Calculated properties

unsupported 8-cation-layer (011) slab cleaved from ferroelectric o-HfO2 (Pca21), 1 by 2 cell, polar axis c, positive face takes up 3 OH⁻ and negative face an equal number of H⁺ per 74 Å² cell by r2SCAN on r2SCAN+rVV10 geometries (remark: not checked against measurements; includes the effect of the field from its faces' net charge; the bare film is only metastable; it may have no barrier to the lower form; only metastable) => energy change from the bare film (per pair of charges put on the faces, taking up H2O, negative if favorable) -2.445 eV
unsupported 8-cation-layer (011) slab cleaved from ferroelectric o-Hf0.5Zr0.5O2 (Pca21), polar axis along c, alternating Hf/Zr layers, 1 OH⁻ added to the positive face and 1 H⁺ to the negative face per 1×2 cell (75 Å²) by PBEsol on r2SCAN+rVV10 geometries (remark: not checked against measurements; includes the effect of the field from its faces' net charge; the bare film is only metastable) => energy change from the bare film (per pair of charges put on the faces, taking up H2O, negative if favorable) -2.896 eV
unsupported 8-cation-layer (101) slab cleaved from ferroelectric o-ZrO2 (Pca21), c as the polar axis, uptake of 3 NH3 per surface in a 37 Å² cell by r2SCAN on r2SCAN+rVV10 geometries (remark: not checked against measurements; includes the effect of the field from its faces' net charge; the bare film is only metastable; it may have no barrier to the lower form; only metastable) => energy change from the bare film (per NH3 taken up, negative if favorable) -1.002 eV
free-standing wurtzite (P6_3mc) ZnO(0001) slab with 6 cation layers, 2×2 slab, positive and negative faces covered with OH⁻ and H⁺, respectively, at 4 per 36 Å² each by LDA on r2SCAN+rVV10 geometries (remark: not checked against measurements; unsure, as the film's gap is nearly or fully closed in r2SCAN+rVV10; without spin, though a triplet is lower in r2SCAN+rVV10; includes the effect of the field from its faces' net charge; the bare film is only metastable) => energy change from the bare film (per pair of charges put on the faces, taking up H2O, negative if favorable) -0.704 eV
free-standing wurtzite (P6_3mc) AlN(0001) slab with 6 cation layers, 2×2 slab, positive and negative faces covered with NH2⁻ and H⁺, respectively, at 4 per 33 Å² each by r2SCAN+rVV10 (remark: not checked against measurements; unsure, as the film's gap is nearly or fully closed in r2SCAN+rVV10; includes the effect of the field from its faces' net charge; the bare film is only metastable) => energy change from the bare film (per pair of charges put on the faces, taking up NH3, negative if favorable) -3.139 eV